| Compound | Case | Theory | Remark | Result |
|---|---|---|---|---|
| amorphous In-Ga-Zn oxide (In:Ga:Zn = 2:1:3) | O atom (bonded to 2 In and 1 Ga; 1.95 Å from the defect) at interstitial H (charge +1; as a hydroxyl; nearest metals Zn at 2.5 Å, Zn at 2.5 Å, In at 2.7 Å, Zn at 2.7 Å and In at 3.0 Å) | HSE06 on r2SCAN geometries | such values missed their lab check; a learned potential made the glass | NQCC C_Q for ¹⁷O 4.84 MHz |
| Ga2O3 in the amorphous phase | Ga atom (with a share of the trapped electrons; neighbours O at 1.90, 1.90 and 1.93 Å; nearest metal Ga at 2.60 Å; 1.36 Å from the defect) at an O vacancy (charge 0; the missing O was bonded to 3 Ga; nearest metals Ga at 1.4 Å, Ga at 1.6 Å, Ga at 2.1 Å, Ga at 3.0 Å and Ga at 3.4 Å) | HSE06 ΔSCF on r2SCAN geometries | not checked against measurements; a learned potential made the glass | Ga 2p chemical shift in binding energy, referenced to the average of all Ga sites in the defect-free film -0.37 eV |
| non-crystalline In–Ga–Zn oxide with [In]:[Ga]:[Zn] = 3:1:2 | O atom (bonded to 3 In and 1 Zn at 1.93 to 2.25 Å), defect-free, melt-quenched sample 3 | LAK on r2SCAN geometries | such values missed their lab check; a learned potential made the glass | NQCC C_Q for ¹⁷O 2.69 MHz |
| adsorbate-free cubic-phase TaN(100) with structural distortion | surface Ta atom (bonded to 5 N, and to O of the adsorbate; 0.6 Å below the adsorbate-free surface's top heavy atom) beside intact adsorbed H2O2, adsorbate coverage of 0.65 per nm² | r2SCAN on r2SCAN+rVV10 geometries | the thin slab distorts; the surface is metastable, as it has a lower form; at best metastable, as a reacted form is lower | Bader charge on Ta in the ground state 1.81 e; final-state Bader charge of Ta, including the core-hole charge 1.30 e |
| gas-phase reaction SiH3OCH(CH3)2 → CH3C(CH3)O + SiH4 | - | CCSD(T)//PBE0-D3(BJ) | not checked against measurements | ΔH_298K of reaction 134.1 kJ/mol |
| Re on Hf's site in free-standing monolayer 1T-HfS2 | - | HSE06 | a charge is only barely stable; such values missed their lab check | (0/+1) defect level above the top of the valence band 0.04 eV; donor ionization energy (0/+1) 2.14 eV; (+1/0) charge transition level relative to the vacuum level -7.02 eV |
| glassy HfF4 | reaction Hf(hfac)3* + F* + Hhfac(g) → Hf(hfac)4* + HF(g) at a top Hf atom (originally bonded to 6 F), surface area of 1.39 nm² per cell | ωB97M-V//r2SCAN+rVV10 | not checked against measurements; a state may be metastable; crowded by its periodic images; includes a rearrangement of the surface; one site of one small amorphous model | ligand uptake energy (negative = exothermic) 0.35 eV |
| BBB(a) → B2(a) + B(a) on the Si-terminated (111) face of CoSi2 | - | harmonic transition-state theory on RPBE//rev-vdW-DF2 | the saddle has no imaginary mode on a rigid slab; the surface itself rearranges; a lower path, on which other bonds change too, may exist | log10 of the backward rate constant in site⁻¹ s⁻¹ at 300 °C and unit coverages 2.0 |
| gaseous SiOF | name: fluorooxosilicon | r2SCAN-D4//ωB97X-D3(BJ) | not checked against measurements | vertical ionization energy 10.97 eV; electron affinity at the fixed neutral geometry 2.36 eV; electron affinity E(optimized neutral) − E(optimized anion) 2.69 eV; anion VDE 2.97 eV |
| aqueous conversion of [Zn(NCS)(H2O)5]⁺ (octahedral, singlet, ligand bound by 1 N) to [Zn(NCS)(H2O)4]⁺ (trigonal bipyramidal, singlet, ligand bound by 1 N) | balanced by liquid water; ligand, in any protonation state: thiocyanate | PBE0-D3(BJ)/SMD//B3LYP-D4 with no outer waters | not checked against measurements | standard Gibbs free energy change at 25 °C -0.6 kJ/mol |
| rutile-structured TiO2 | (101) film strained 50% of the way to the lattice of MoO2, space group P1, the ideal rutile cell's axes, single domain at 0 K and fixed strain | LDA | the same calculation in r2SCAN+rVV10 missed its lab check; its symmetry isn't settled; undoped rutile TiO2 comes out much too soft | smallest principal component of the static permittivity tensor 166; intermediate principal component of the diagonalized static dielectric tensor 284; static dielectric constant κ along the highest-permittivity principal axis 700 |
| free pair of neutral ruthenium and silver atoms | lowest electronic state found, unrestricted calculation | scalar-relativistic PBE0 | unlike r2SCAN's | net unpaired electron count at an internuclear distance of 1.5 Å 1; net unpaired electron count at an internuclear distance of 1.6 Å 1 |